r2SCAN predicts that orthorhombic Ca1 Pd2 Sr1 Zn1 (011) (Imm2) (Ca-terminated, with Pd beneath and, on the other side, Sr-terminated, with Pd beneath) has a mean surface energy of 0.80 J/m² and a mean tensile surface stress averaged over directions of 1.2 N/m.

r2SCAN+U+rVV10 predicts that monoclinic CoC2O4·2H2O (20-1) (C2/c) (terminated by 2 H, with O and CoC2O4 beneath) has a mean surface energy of 0.44 J/m² and a mean tensile surface stress averaged over directions of 0.4 N/m.

r2SCAN gives hexagonal Ca1 Pb1 Pd1 (11-20) (P-62m) (Pb-terminated, with 2 Ca beneath and, on the other side, terminated by 2 Pb, with 3 Pd beneath) a mean surface energy of 0.93 J/m² and a mean tensile surface stress averaged over directions of 0.4 N/m.

r2SCAN+rVV10 predicts that tetragonal Cd2 Hg2 Mg1 Se5 (001) (I-4m2) (terminated by half a plane of Hg, with Se and Hg beneath and, on the other side, terminated by half a plane of Hg, with Se and Cd beneath) has a mean surface energy of 0.25 J/m² and a mean tensile surface stress averaged over directions of 0.3 N/m.

r2SCAN gives the (001) surface of BeCdGe2P4 (I-4) (ending in half a plane of CdGe over 2 P) a mean surface energy of 1.02 J/m², an empty surface states below conduction bottom of 0.66 eV and a mean tensile surface stress averaged over directions of 1.9 N/m.

r2SCAN predicts that orthorhombic Ir2 Mg2 Pt1 Y3 Zn1 (011) (Amm2) (YMgPt-terminated, with Zn beneath and, on the other side, Mg-terminated, with Ir beneath) has a mean surface energy of 1.30 J/m² and a mean tensile surface stress averaged over directions of 0.8 N/m.

r2SCAN+rVV10 predicts that cubic Ga1 In7 P8 (110) (F-43m) (P-terminated, with In4P2 beneath and, on the other side, In3GaP4-terminated, with P beneath) has a mean surface energy of 0.85 J/m² and a mean tensile surface stress averaged over directions of 0.5 N/m.

r2SCAN gives kesterite CZTSe (110) (I-4) (CuSnSe2-terminated, with Se beneath and, on the other side, Se-terminated, with CuZn beneath) a mean surface energy of 0.47 J/m² and a mean tensile surface stress averaged over directions of 0.5 N/m.